DFT results

When Y4In4AlGaN10 (P2/m) is calculated with SevenNet-0+D3(BJ) (machine-learned potential), the shear modulus (Hill average) is 62.60 GPa, the Young's modulus (Hill average) is 166.5 GPa, the highest zone-centre vibration of the computed cell is 567.5 cm⁻¹, the energy of mixing from Y2In2AlN5 and Y2In2GaN5 in the R-3m structure is -2.360 meV/atom, the Poisson's ratio (Hill average) is 0.330 and the longitudinal speed of sound in a polycrystal is 5.964 km/s.
We ran rigid-ion Morse (force field) on tetragonal Zn₄MgO₅ (I-4) and found that its shear modulus (Hill average) is 36.27 GPa, its Young's modulus (Hill average) is 100.4 GPa, its elastic constant C11 is 182.8 GPa, its elastic constant C12 is 116.7 GPa, its elastic constant C13 is 135.4 GPa and its elastic constant C33 is 164.0 GPa.
We ran SevenNet-0 (machine-learned potential) on triclinic InAlSc₂Ga₄O₁₂ (P1) and found that its shear modulus (Hill average) is 49.30 GPa, its Young's modulus (Hill average) is 132.5 GPa, its highest zone-centre vibration of the computed cell is 728.0 cm⁻¹ and its energy of mixing from Ga2ScAlO6 and Ga2ScInO6 in the P1 structure is -18.66 meV/atom.
When tetragonal AgCuI₂ (P-4m2) is calculated with MACE-MPA-0 (machine-learned potential), the shear modulus (Hill average) is 8.62 GPa, the Young's modulus (Hill average) is 23.73 GPa and the highest zone-centre vibration of the computed cell is 120.2 cm⁻¹.
We ran SevenNet-l3i5 (machine-learned potential) on Ni2GeSi (Pmc21) and found that its shear modulus (Hill average) is 49.46 GPa, its Young's modulus (Hill average) is 134.8 GPa, its Poisson's ratio (Hill average) is 0.363, its longitudinal speed of sound in a polycrystal is 5.700 km/s, its transverse speed of sound in a polycrystal is 2.645 km/s and its elastic Debye temperature is 379.1 K.
We ran PET-OMat-S (machine-learned potential) on tetragonal Hg₂TeS (P-4m2) and found that its shear modulus (Hill average) is 12.97 GPa, its Young's modulus (Hill average) is 35.21 GPa, its energy of mixing from HgTe and HgS in the F-43m structure is 23.95 meV/atom, its Poisson's ratio (Hill average) is 0.357, its longitudinal speed of sound in a polycrystal is 2.822 km/s and its transverse speed of sound in a polycrystal is 1.331 km/s.
We ran PET-OMat-S (machine-learned potential) on tetragonal Pb₃Ca₂Sb₃ (P-4m2) and found that its shear modulus (Hill average) is 6.25 GPa, its Young's modulus (Hill average) is 17.82 GPa, its elastic constant C11 is 48.88 GPa, its elastic constant C12 is 44.41 GPa, its elastic constant C13 is 31.46 GPa and its elastic constant C33 is 46.89 GPa.
We ran PET-OMAD-S (machine-learned potential) on monoclinic SnGe₂N₄ (P2₁/m) and found that its shear modulus (Hill average) is 63.86 GPa, its Young's modulus (Hill average) is 168.7 GPa, its highest zone-centre vibration of the computed cell is 871.4 cm⁻¹ and its energy of mixing from Sn3N4 and Ge3N4 in the P63/m structure is 33.51 meV/atom.
We ran PET-OMat-S+D3(BJ) (machine-learned potential) on rhombohedral BiSbSe₃ (R3m) and found that its shear modulus (Hill average) is 19.34 GPa, its Young's modulus (Hill average) is 49.75 GPa, its elastic constant C11 is 76.98 GPa, its elastic constant C12 is 24.83 GPa, its elastic constant C13 is 26.12 GPa and its elastic constant C33 is 48.86 GPa.
We ran MEAM (force field) on cubic PdCo₃ (Pm-3m) and found that its shear modulus (Hill average) is 163.1 GPa, its Young's modulus (Hill average) is 410.9 GPa, its highest zone-centre vibration of the computed cell is 266.3 cm⁻¹, its energy of mixing from Pd and Co in the Fm-3m structure is -92.75 meV/atom, its Poisson's ratio (Hill average) is 0.260 and its longitudinal speed of sound in a polycrystal is 7.255 km/s.
When cubic Ga₃AlP₄ (P-43m) is calculated with PBEsol, the shear modulus (Hill average) is 51.25 GPa, the Young's modulus (Hill average) is 128.1 GPa, the elastic constant C11 is 133.1 GPa, the elastic constant C12 is 61.65 GPa and the elastic constant C44 is 65.28 GPa.
When orthorhombic Sn₃SiGe₂ (Imm2) is calculated with PET-OMAD-S (machine-learned potential), the shear modulus (Hill average) is 21.51 GPa, the Young's modulus (Hill average) is 56.72 GPa, the highest zone-centre vibration of the computed cell is 331.5 cm⁻¹, the energy of mixing from SnGe and SnSi in the I-4m2 structure is 6.198 meV/atom, the Poisson's ratio (Hill average) is 0.318 and the Vickers hardness (empirical estimate) is 3.248 GPa.